Relaxed structures from a DFT study of these cases:
- a regular Ge-Ge bond with added 2 H near the interface of nitrided GeO2 on Ge(001)
- a regular Ge-Ge bond near the interface of nitrided GeO2 on Ge(001)

They can include metastable forms and reference structures, such as a clean host or a free molecule. Learned potentials proposed many of the starting structures, and made any amorphous part.

A periodic cell (Ge125H6N8O56, charge +4), relaxed in r2SCAN:
195
Lattice="11.3532 0 0 0 11.3532 0 0.4159 -0.037 28.0251" pbc="T T T"
O 5.705 0.134 0.223
O 5.644 5.398 0.165
O 0.258 6.217 0.256
Ge 6.876 6.561 0.712
Ge 1.184 0.917 0.844
Ge 4.572 10.123 0.811
Ge 10.671 10.565 0.922
Ge 4.423 4.377 0.973
Ge 7.208 1.416 1.117
Ge 1.592 7.121 1.091
Ge 9.754 3.801 1.155
H 8.654 2.679 1.389
Ge 5.879 8.458 2.064
Ge 0.266 2.721 2.247
Ge 8.567 5.646 2.249
Ge 0.189 8.701 2.265
Ge 2.966 11.313 2.254
Ge 8.82 11.341 2.312
Ge 5.73 2.847 2.393
Ge 2.984 5.673 2.417
Ge 10.086 7.137 3.56
Ge 7.311 9.844 3.573
Ge 4.341 1.372 3.724
Ge 1.572 4.199 3.716
Ge 4.453 7.159 3.671
Ge 10.117 1.462 3.773
Ge 7.225 4.246 3.763
Ge 1.627 9.936 3.783
Ge 0.12 5.674 5.035
Ge 5.856 11.281 5.026
Ge 5.829 5.72 5.125
Ge 8.685 8.481 5.079
Ge 0.182 0.015 5.155
Ge 2.962 2.796 5.165
Ge 8.671 2.852 5.165
Ge 3.039 8.508 5.152
Ge 7.248 1.368 6.485
Ge 4.403 4.261 6.509
Ge 10.089 4.292 6.531
Ge 1.578 7.052 6.484
Ge 7.262 7.111 6.535
Ge 4.458 9.927 6.533
Ge 10.103 9.917 6.506
Ge 1.56 1.412 6.597
Ge 5.833 2.816 7.9
Ge 8.678 5.699 7.95
Ge 0.176 8.488 7.911
Ge 8.679 11.339 7.935
Ge 0.14 2.861 7.974
Ge 2.987 5.659 7.952
Ge 5.848 8.514 7.978
Ge 3.02 11.334 7.95
Ge 4.423 1.416 9.334
Ge 7.24 4.259 9.304
Ge 10.106 7.108 9.345
Ge 1.607 9.887 9.337
Ge 10.071 1.427 9.375
Ge 1.579 4.25 9.378
Ge 4.411 7.081 9.376
Ge 7.276 9.939 9.363
Ge 0.181 11.314 10.742
Ge 5.844 0.011 10.766
Ge 3.009 2.813 10.777
Ge 8.63 2.886 10.781
Ge 5.846 5.648 10.788
Ge 0.165 5.697 10.777
Ge 3.001 8.498 10.835
Ge 8.695 8.519 10.78
Ge 1.612 1.351 12.155
Ge 7.179 1.49 12.171
Ge 4.438 4.204 12.188
Ge 10.048 4.339 12.167
Ge 1.569 7.062 12.239
Ge 7.28 7.091 12.173
Ge 4.474 9.934 12.199
Ge 10.13 9.912 12.18
Ge 11.47 2.811 13.448
Ge 8.673 0.061 13.477
Ge 3.023 5.602 13.622
Ge 5.888 8.491 13.64
Ge 3.076 -0.005 13.657
Ge 5.765 2.815 13.742
Ge 8.678 5.769 13.703
Ge 11.484 8.468 13.705
Ge 10.031 1.488 14.88
Ge 1.531 4.108 14.873
Ge 7.324 10.038 14.918
Ge 7.275 4.259 15.015
Ge 4.445 7.046 15.001
Ge 1.648 9.901 14.989
Ge 4.382 1.367 15.256
Ge 9.985 7.218 15.273
Ge 11.568 0.112 16.188
Ge 0.329 5.701 16.292
Ge 8.717 2.888 16.383
Ge 6.011 5.813 16.444
Ge 2.76 8.161 16.404
Ge 9.055 9.306 16.544
Ge 2.524 2.562 16.55
O 1.626 6.841 16.558
Ge 5.972 11.272 16.557
O 7.171 7.103 16.886
N 1.236 1.336 17.207
H 9.658 3.729 17.236
N 10.472 10.329 17.2
O 4.943 10.145 17.465
Ge 7.225 1.621 17.819
O 11.534 4.77 17.811
N 2.958 3.647 18.021
O 5.403 5.281 18.012
O 5.682 2.49 18.052
O 3.195 8.207 18.101
N 8.074 9.422 18.123
Ge 7.321 7.801 18.513
Ge 4.692 3.803 18.633
Ge 4.555 9.033 18.776
Ge 11.102 9.652 18.826
O 1.379 10.279 18.828
Ge 1.543 0.677 18.88
Ge 1.556 4.469 18.892
O 11.227 7.914 18.884
O 3.204 0.991 19.293
N 8.2 1.166 19.347
O 5.76 7.872 19.25
O 8.435 6.824 19.387
Ge 8.42 10.659 19.5
O 1.906 6.023 19.594
O 8.564 4.027 19.796
O 0.373 1 20.127
O 10.013 10.211 20.09
Ge 0.516 6.913 20.181
O 0.995 3.615 20.293
O 4.133 9.742 20.297
O 4.796 3.821 20.378
Ge 8.899 5.601 20.512
O 7.122 10.178 20.549
Ge 3.905 0.059 20.609
Ge 8.441 2.481 20.664
O 10.596 5.884 20.832
O 5.391 0.916 20.881
Ge 11.606 2.356 21.211
O 1.199 7.904 21.44
Ge 5.374 2.571 21.467
O 9.907 2.431 21.646
O 7.093 2.74 21.81
O 2.852 0.133 21.986
O 7.995 5.699 22.02
Ge 7.21 10.011 22.275
O 8.218 8.571 22.385
O 1.181 2.27 22.707
O 4.181 2.609 22.779
H 5.844 9.987 22.91
O 8.233 11.312 22.934
Ge 2.762 1.565 22.985
Ge 7.613 7.082 23.009
Ge 1.59 7.454 23.068
O 5.891 7.295 23.186
O 1.68 5.679 23.281
O 3.157 8.111 23.525
O 11.591 8.198 23.925
Ge 4.545 7.336 24.278
H 7.92 4.071 24.44
O 8.463 6.952 24.523
Ge 8.547 -0.022 24.646
O 2.907 0.914 24.6
Ge 2.559 5.174 24.734
O 4.235 5.649 24.65
O 9.337 1.493 25.105
Ge 11.03 9.316 25.128
O 9.355 9.846 25.106
O 0.416 10.91 25.18
O 2.529 3.508 25.264
N 8.125 4.185 25.43
O 6.924 11.272 25.4
O 4.959 8.231 25.736
Ge 1.988 0.006 25.772
Ge 8.681 5.868 25.824
O 1.876 6.35 25.851
O 4.91 1.834 26.133
O 10.449 5.574 26.071
Ge 8.776 2.71 26.228
O 2.597 9.775 26.182
Ge 3.334 2.552 26.537
Ge 6.296 0.953 26.648
Ge 11.72 6.668 26.626
O 11.188 8.327 26.593
H 10.453 4.279 26.761
Ge 3.924 8.939 26.967
N 2.151 1.245 27.116
O 8.197 6.766 27.236
O 10.145 3.422 27.269
N 7.634 1.947 27.381
H 10.497 10.298 27.569
O 3.656 3.673 27.849
O 3.209 7.66 27.948

A periodic cell (Ge125H6N8O56, charge +3, net moment 1 μB), relaxed in r2SCAN:
195
Lattice="11.3532 0 0 0 11.3532 0 0.4159 -0.037 28.0251" pbc="T T T"
O 5.7 5.382 0.191
O 0.017 5.872 0.159
Ge 1.253 0.957 0.813
Ge 4.414 10.01 0.76
Ge 10.308 4.336 0.862
Ge 6.85 6.568 0.866
Ge 10.736 10.607 0.887
Ge 4.418 4.341 0.955
Ge 1.475 6.97 1.084
Ge 7.032 1.131 1.288
Ge 5.908 8.558 2.084
Ge 0.351 2.823 2.186
Ge 8.637 5.575 2.218
Ge 0.126 8.661 2.21
Ge 8.956 0.096 2.308
Ge 2.949 11.277 2.268
Ge 5.736 2.816 2.41
Ge 3 5.64 2.425
Ge 10.064 7.127 3.585
Ge 7.407 9.926 3.57
Ge 4.333 1.349 3.743
Ge 7.252 4.224 3.746
Ge 4.47 7.193 3.651
Ge 10.202 1.585 3.751
Ge 1.629 4.181 3.779
Ge 1.603 9.887 3.754
Ge 0.148 5.681 5.041
Ge 5.89 11.298 5.025
Ge 0.211 0.039 5.114
Ge 5.862 5.735 5.09
Ge 3.046 8.515 5.149
Ge 8.696 8.506 5.097
Ge 3.001 2.777 5.217
Ge 8.704 2.872 5.174
Ge 7.279 1.379 6.498
Ge 4.454 4.272 6.515
Ge 1.604 7.058 6.5
Ge 7.273 7.123 6.541
Ge 4.482 9.936 6.53
Ge 10.134 9.952 6.502
Ge 1.578 1.392 6.621
Ge 10.115 4.31 6.551
Ge 8.707 -0.003 7.938
Ge 5.873 2.833 7.905
Ge 8.701 5.72 7.949
Ge 0.206 8.515 7.901
Ge 0.16 2.857 7.977
Ge 3.021 5.664 7.95
Ge 5.858 8.52 7.976
Ge 3.051 11.333 7.958
Ge 4.449 1.427 9.34
Ge 7.275 4.276 9.319
Ge 10.137 7.131 9.347
Ge 10.092 1.435 9.398
Ge 1.606 4.253 9.382
Ge 4.43 7.092 9.396
Ge 1.637 9.89 9.356
Ge 7.295 9.946 9.365
Ge 5.867 0.019 10.748
Ge 0.205 11.315 10.739
Ge 3.033 2.818 10.77
Ge 8.658 2.905 10.776
Ge 0.199 5.715 10.761
Ge 5.871 5.656 10.78
Ge 3.026 8.505 10.845
Ge 8.714 8.526 10.765
Ge 1.635 1.351 12.161
Ge 7.205 1.497 12.163
Ge 4.446 4.229 12.193
Ge 10.09 4.352 12.171
Ge 7.308 7.098 12.181
Ge 10.143 9.915 12.184
Ge 4.504 9.951 12.211
Ge 1.589 7.072 12.262
Ge 8.687 0.079 13.437
Ge 11.492 2.812 13.417
Ge 3.099 -0.001 13.646
Ge 3.048 5.61 13.618
Ge 5.924 8.504 13.618
Ge 5.785 2.824 13.704
Ge 8.719 5.783 13.69
Ge 11.489 8.473 13.688
Ge 10.059 1.48 14.858
Ge 1.526 4.117 14.869
Ge 7.365 10.053 14.91
Ge 7.3 4.264 14.992
Ge 4.484 7.065 15.005
Ge 1.655 9.905 14.984
Ge 4.396 1.397 15.248
Ge 10.008 7.229 15.309
Ge 11.581 0.115 16.143
Ge 8.742 2.89 16.342
Ge 0.346 5.705 16.267
Ge 2.768 8.149 16.339
Ge 6.046 5.804 16.411
Ge 2.541 2.579 16.509
Ge 9.069 9.304 16.51
Ge 5.981 11.296 16.495
O 1.719 6.76 16.553
O 7.271 7.027 16.911
N 1.242 1.354 17.177
H 9.678 3.728 17.206
N 10.474 10.352 17.186
O 4.943 10.212 17.459
Ge 7.25 1.612 17.768
O 11.55 4.806 17.826
N 2.981 3.655 18.007
O 5.442 5.262 17.989
O 5.712 2.461 18.104
O 3.176 8.24 18.051
N 8.076 9.432 18.109
Ge 7.332 7.812 18.491
Ge 4.717 3.797 18.608
Ge 4.547 9.045 18.706
Ge 1.553 0.685 18.83
O 11.22 7.906 18.836
Ge 11.13 9.655 18.773
O 1.406 10.283 18.823
Ge 1.588 4.489 18.871
O 5.749 7.884 19.182
O 3.202 1.01 19.295
N 8.216 1.154 19.319
Ge 8.469 10.653 19.478
O 1.907 6.038 19.629
O 8.382 6.941 19.551
O 8.508 4.052 19.788
O 0.379 1.016 20.08
Ge 0.474 6.901 20.135
O 10.06 10.197 20.065
O 1.061 3.632 20.3
O 4.152 9.72 20.258
O 4.813 3.816 20.366
Ge 8.868 5.607 20.519
Ge 3.907 0.03 20.565
Ge 8.451 2.476 20.619
O 7.279 10.164 20.659
O 10.574 5.856 20.811
O 5.4 0.871 20.86
Ge 11.631 2.364 21.166
Ge 5.387 2.534 21.412
O 1.048 7.92 21.448
O 9.928 2.467 21.596
O 7.105 2.682 21.783
O 2.866 0.082 21.96
O 7.986 5.701 22.063
Ge 7.365 10.067 22.377
O 8.231 8.547 22.646
O 1.194 2.226 22.682
O 4.195 2.567 22.74
Ge 2.78 1.52 22.941
Ge 7.403 7.066 22.951
Ge 1.479 7.409 23.034
O 5.683 7.409 22.961
H 6.002 10.171 23.013
O 8.486 11.281 23.081
O 1.613 5.635 23.2
O 3.001 8.103 23.567
O 11.518 8.045 24.048
Ge 4.446 7.327 24.184
O 4.18 5.621 24.523
O 2.967 0.828 24.556
Ge 2.521 5.08 24.606
O 7.697 6.759 24.667
Ge 8.693 11.265 24.802
O 2.55 3.418 25.13
Ge 11.095 9.235 25.246
O 0.446 10.841 25.164
H 7.157 3.853 25.292
O 9.401 9.735 25.318
O 9.489 1.335 25.485
O 7.038 11.225 25.471
N 8.072 4.037 25.692
O 10.304 5.64 25.743
Ge 8.579 5.733 25.698
O 4.865 8.114 25.716
Ge 2.032 11.314 25.743
O 1.785 6.082 25.848
O 5.043 2.066 25.906
O 2.554 9.701 26.167
Ge 3.389 2.54 26.427
Ge 6.167 0.91 26.539
Ge 8.941 2.656 26.477
Ge 11.615 6.504 26.491
H 7.763 7.633 26.716
O 11.277 8.206 26.701
Ge 3.788 8.747 26.974
N 2.268 1.208 27.068
O 8.14 6.858 27.172
N 7.466 1.974 27.477
O 10.219 3.245 27.503
H 10.528 10.349 27.544
H 6.964 2.845 27.676
O 3.714 3.678 27.737
O 2.94 7.417 27.779
O 5.505 0.063 27.895

A periodic cell (Ge125H6N8O56, charge +2), relaxed in r2SCAN:
195
Lattice="11.3532 0 0 0 11.3532 0 0.4159 -0.037 28.0251" pbc="T T T"
O 5.56 0.049 0.218
O 5.725 5.328 0.213
O 0.212 6.183 0.239
Ge 4.49 10.059 0.8
Ge 1.18 0.934 0.852
Ge 6.86 6.531 0.886
Ge 10.671 10.574 0.928
Ge 4.422 4.349 1.019
Ge 9.571 3.561 1.074
Ge 1.555 7.094 1.065
Ge 7.711 1.937 1.304
Ge 5.822 8.467 2.123
Ge 0.178 2.724 2.225
Ge 8.666 5.559 2.21
Ge 8.814 0.016 2.298
Ge 0.184 8.695 2.258
Ge 2.937 11.292 2.261
Ge 5.781 2.849 2.432
Ge 2.952 5.663 2.417
Ge 10.085 7.126 3.556
Ge 7.308 9.871 3.565
Ge 4.364 1.342 3.703
Ge 1.533 4.169 3.697
Ge 4.417 7.135 3.713
Ge 10.133 1.434 3.808
Ge 7.216 4.312 3.799
Ge 1.605 9.929 3.801
Ge 0.121 5.667 5.035
Ge 5.856 11.278 5.039
Ge 2.964 2.783 5.129
Ge 8.679 8.485 5.061
Ge 0.18 0 5.191
Ge 8.67 2.861 5.157
Ge 5.822 5.742 5.173
Ge 3.017 8.509 5.172
Ge 7.248 1.377 6.494
Ge 4.39 4.246 6.514
Ge 10.087 4.292 6.541
Ge 1.568 7.041 6.505
Ge 4.453 9.926 6.548
Ge 10.093 9.903 6.525
Ge 1.572 1.413 6.603
Ge 7.263 7.139 6.559
Ge 5.824 2.812 7.901
Ge 8.679 5.706 7.947
Ge 0.168 8.478 7.92
Ge 8.675 11.34 7.934
Ge 0.146 2.861 7.971
Ge 2.984 5.65 7.956
Ge 5.843 8.524 7.992
Ge 3.019 11.336 7.956
Ge 7.238 4.264 9.304
Ge 1.604 9.882 9.348
Ge 4.419 1.413 9.351
Ge 10.075 1.425 9.384
Ge 1.575 4.248 9.395
Ge 4.407 7.08 9.391
Ge 10.107 7.102 9.366
Ge 7.272 9.947 9.379
Ge 0.178 11.305 10.736
Ge 5.84 0.013 10.76
Ge 3.005 2.809 10.775
Ge 8.631 2.895 10.76
Ge 5.846 5.646 10.776
Ge 0.172 5.7 10.781
Ge 3 8.497 10.836
Ge 8.689 8.517 10.771
Ge 1.607 1.341 12.161
Ge 7.185 1.49 12.163
Ge 4.424 4.22 12.192
Ge 10.057 4.335 12.173
Ge 7.28 7.089 12.182
Ge 4.476 9.939 12.212
Ge 10.12 9.906 12.185
Ge 1.568 7.067 12.264
Ge 8.665 0.072 13.44
Ge 11.464 2.799 13.419
Ge 3.072 -0.013 13.646
Ge 3.032 5.605 13.618
Ge 5.898 8.496 13.62
Ge 5.763 2.818 13.702
Ge 8.691 5.774 13.688
Ge 11.469 8.468 13.688
Ge 10.038 1.468 14.866
Ge 1.509 4.105 14.861
Ge 7.346 10.042 14.912
Ge 7.274 4.257 14.993
Ge 4.463 7.06 15.014
Ge 1.633 9.896 14.992
Ge 4.377 1.384 15.242
Ge 9.99 7.217 15.301
Ge 11.558 0.103 16.153
Ge 8.721 2.887 16.34
Ge 0.331 5.698 16.254
Ge 2.748 8.143 16.349
Ge 6.026 5.797 16.415
Ge 2.52 2.56 16.502
Ge 9.052 9.285 16.508
Ge 5.966 11.291 16.497
O 1.694 6.758 16.57
O 7.26 7.005 16.928
N 1.22 1.343 17.186
H 9.653 3.727 17.205
N 10.45 10.339 17.194
O 4.925 10.222 17.475
Ge 7.231 1.614 17.767
O 11.525 4.788 17.806
N 2.958 3.635 17.996
O 5.409 5.258 17.989
O 5.692 2.458 18.11
O 3.154 8.253 18.061
N 8.061 9.416 18.105
Ge 7.313 7.802 18.503
Ge 4.688 3.79 18.604
Ge 4.528 9.054 18.719
Ge 1.53 0.679 18.842
Ge 1.562 4.47 18.85
Ge 11.102 9.648 18.786
O 1.377 10.279 18.835
O 11.214 7.903 18.858
O 5.724 7.88 19.18
O 3.178 1.008 19.312
N 8.204 1.16 19.316
Ge 8.435 10.652 19.466
O 1.913 6.015 19.589
O 8.352 6.934 19.577
O 8.53 4.056 19.79
O 0.367 1.002 20.105
Ge 0.51 6.899 20.14
O 10.021 10.194 20.07
O 1.016 3.625 20.277
O 4.131 9.729 20.272
O 4.777 3.819 20.361
Ge 8.891 5.609 20.53
Ge 3.886 0.04 20.589
Ge 8.441 2.48 20.618
O 7.186 10.18 20.59
O 10.596 5.869 20.81
O 5.38 0.886 20.874
Ge 11.615 2.363 21.177
Ge 5.368 2.553 21.417
O 1.156 7.885 21.43
O 9.91 2.453 21.607
O 7.087 2.718 21.77
O 2.864 0.104 21.996
O 8.05 5.691 22.094
Ge 7.241 10.043 22.31
O 8.206 8.577 22.517
O 1.189 2.256 22.683
O 4.191 2.597 22.753
H 5.865 10.057 22.927
Ge 2.773 1.554 22.966
Ge 7.474 7.08 22.956
O 5.745 7.34 22.984
Ge 1.542 7.412 23.047
O 8.269 11.304 23.043
O 1.674 5.639 23.247
O 3.079 8.106 23.544
O 11.55 8.146 23.931
Ge 4.503 7.33 24.207
O 2.951 0.912 24.59
O 4.235 5.633 24.576
Ge 2.564 5.128 24.694
O 7.9 6.902 24.654
Ge 8.603 11.252 24.745
H 7.422 3.989 24.802
O 0.467 10.894 25.144
O 2.591 3.467 25.228
Ge 11.111 9.29 25.162
O 9.409 9.758 25.182
O 9.442 1.355 25.271
N 8.191 4.128 25.447
O 7.037 11.205 25.589
Ge 8.712 5.811 25.688
O 4.968 8.165 25.698
Ge 2.037 -0.008 25.759
O 10.42 5.77 25.834
O 1.868 6.261 25.83
O 5.006 1.879 26.127
O 2.654 9.749 26.094
Ge 8.965 2.708 26.246
Ge 3.381 2.527 26.523
Ge 11.727 6.633 26.608
O 11.348 8.345 26.634
H 7.587 7.537 26.684
Ge 6.271 0.875 26.767
Ge 3.907 8.86 26.945
N 2.223 1.207 27.118
O 8.082 6.847 27.165
O 10.211 3.319 27.29
N 7.548 2.125 27.398
H 7.006 2.994 27.476
H 10.495 10.297 27.575
O 3.713 3.671 27.815
O 3.136 7.56 27.846

A periodic cell (Ge125H6N8O56, charge +4), relaxed in r2SCAN:
195
Lattice="11.3532 0 0 0 11.3532 0 0.4159 -0.037 28.0251" pbc="T T T"
O 5.739 0.11 0.211
O 5.732 5.271 0.183
O 0.05 5.905 0.154
Ge 1.195 0.95 0.819
Ge 10.36 4.379 0.832
Ge 6.848 6.509 0.832
Ge 4.535 10.062 0.83
Ge 10.689 10.589 0.867
Ge 4.386 4.328 0.962
Ge 1.548 7.047 1.062
Ge 7.039 1.255 1.232
Ge 5.869 8.458 2.115
Ge 0.311 2.815 2.188
Ge 8.646 5.56 2.19
Ge 0.112 8.659 2.191
Ge 2.941 11.305 2.245
Ge 8.856 0.009 2.284
Ge 5.659 2.809 2.443
Ge 2.973 5.637 2.418
Ge 10.058 7.115 3.567
Ge 7.33 9.869 3.588
Ge 10.113 1.564 3.696
Ge 7.248 4.208 3.724
Ge 4.428 7.148 3.689
Ge 1.601 9.879 3.726
Ge 4.297 1.321 3.784
Ge 1.6 4.17 3.768
Ge 0.128 5.67 5.037
Ge 0.169 0.031 5.061
Ge 5.846 5.7 5.091
Ge 8.687 8.484 5.089
Ge 5.854 11.271 5.054
Ge 2.969 2.782 5.224
Ge 8.673 2.853 5.17
Ge 3.013 8.505 5.156
Ge 7.253 1.365 6.504
Ge 4.436 4.254 6.527
Ge 10.091 4.296 6.542
Ge 1.575 7.044 6.504
Ge 7.254 7.104 6.532
Ge 4.444 9.913 6.548
Ge 10.117 9.943 6.486
Ge 1.529 1.382 6.595
Ge 5.846 2.814 7.915
Ge 8.679 5.704 7.945
Ge 0.178 8.506 7.899
Ge 3.005 11.326 7.95
Ge 8.691 11.337 7.932
Ge 0.132 2.846 7.972
Ge 3.001 5.655 7.952
Ge 5.838 8.498 7.976
Ge 4.414 1.412 9.339
Ge 7.253 4.264 9.32
Ge 10.111 7.119 9.345
Ge 10.07 1.424 9.398
Ge 1.583 4.241 9.378
Ge 4.41 7.078 9.402
Ge 1.607 9.88 9.358
Ge 7.277 9.932 9.358
Ge 5.843 0.005 10.741
Ge 0.181 11.308 10.743
Ge 3.009 2.809 10.772
Ge 8.638 2.896 10.777
Ge 5.85 5.645 10.784
Ge 0.179 5.706 10.757
Ge 3.004 8.498 10.844
Ge 8.692 8.516 10.765
Ge 1.616 1.342 12.164
Ge 7.18 1.488 12.16
Ge 4.424 4.22 12.195
Ge 10.072 4.342 12.17
Ge 7.29 7.088 12.183
Ge 4.486 9.94 12.211
Ge 10.119 9.907 12.186
Ge 1.567 7.065 12.26
Ge 8.664 0.072 13.439
Ge 11.475 2.805 13.419
Ge 3.084 -0.007 13.646
Ge 3.027 5.604 13.618
Ge 5.905 8.496 13.62
Ge 5.766 2.818 13.703
Ge 8.704 5.779 13.689
Ge 11.472 8.469 13.689
Ge 10.041 1.473 14.859
Ge 1.508 4.111 14.871
Ge 7.345 10.047 14.914
Ge 7.284 4.261 14.989
Ge 4.463 7.059 15.004
Ge 1.64 9.9 14.986
Ge 4.382 1.391 15.249
Ge 9.993 7.225 15.31
Ge 11.57 0.115 16.148
Ge 8.73 2.892 16.338
Ge 0.333 5.705 16.271
Ge 2.755 8.147 16.346
Ge 6.029 5.804 16.409
Ge 2.529 2.575 16.51
Ge 9.058 9.305 16.512
Ge 5.967 11.294 16.504
O 1.709 6.755 16.556
O 7.242 7.04 16.904
N 1.233 1.351 17.182
H 9.668 3.733 17.196
N 10.465 10.348 17.19
O 4.925 10.234 17.487
Ge 7.239 1.617 17.767
O 11.539 4.811 17.833
N 2.971 3.653 18.005
O 5.435 5.264 17.99
O 5.7 2.459 18.111
O 3.17 8.241 18.055
N 8.062 9.437 18.108
Ge 7.315 7.816 18.487
Ge 4.706 3.799 18.607
Ge 4.534 9.051 18.72
Ge 1.54 0.689 18.84
O 11.224 7.91 18.847
Ge 11.122 9.657 18.779
O 1.397 10.287 18.834
Ge 1.582 4.49 18.87
O 5.742 7.896 19.198
O 3.18 1.026 19.332
N 8.211 1.161 19.316
O 8.379 6.943 19.535
Ge 8.459 10.66 19.472
O 1.913 6.036 19.629
O 8.515 4.054 19.777
O 0.363 1.02 20.089
Ge 0.486 6.903 20.138
O 10.046 10.196 20.068
O 1.048 3.642 20.302
O 4.128 9.722 20.273
O 4.801 3.823 20.366
Ge 8.878 5.611 20.497
Ge 3.895 0.033 20.585
Ge 8.449 2.482 20.614
O 7.261 10.189 20.656
O 10.577 5.87 20.815
O 5.391 0.876 20.873
Ge 11.621 2.373 21.168
Ge 5.383 2.544 21.408
O 1.075 7.911 21.458
O 9.918 2.475 21.604
O 7.102 2.696 21.781
O 2.884 0.086 22.007
O 7.997 5.711 22.044
Ge 7.352 10.086 22.37
O 8.246 8.58 22.628
O 1.189 2.24 22.683
O 4.205 2.587 22.754
Ge 2.78 1.552 22.941
Ge 7.425 7.091 22.91
O 5.704 7.436 22.933
Ge 1.518 7.411 23.04
H 5.996 10.181 23.024
O 8.458 11.307 23.099
O 1.666 5.647 23.265
O 3.026 8.131 23.588
O 11.548 8.01 24.07
Ge 4.493 7.377 24.178
O 2.943 0.911 24.588
O 4.247 5.68 24.577
O 7.73 6.779 24.627
Ge 2.592 5.135 24.67
Ge 8.716 11.247 24.805
H 7.441 3.8 24.894
O 0.463 10.825 25.122
O 2.602 3.462 25.157
Ge 11.111 9.226 25.231
O 9.415 9.715 25.303
O 9.537 1.295 25.506
N 8.19 4.029 25.54
O 7.075 11.236 25.541
Ge 8.631 5.746 25.628
Ge 2.02 -0.02 25.731
O 10.354 5.683 25.735
O 4.954 8.204 25.686
O 1.876 6.146 25.928
O 4.98 1.868 26.091
O 2.602 9.746 26.177
Ge 9.047 2.697 26.402
Ge 3.337 2.52 26.461
Ge 11.66 6.541 26.49
Ge 6.299 0.941 26.642
H 7.636 7.53 26.651
O 11.325 8.241 26.711
Ge 3.912 8.876 26.945
N 2.192 1.213 27.079
O 8.096 6.809 27.123
N 7.553 2.119 27.474
O 10.286 3.292 27.457
H 10.505 10.356 27.511
H 7.057 3.01 27.606
O 3.682 3.668 27.752
O 3.154 7.581 27.903
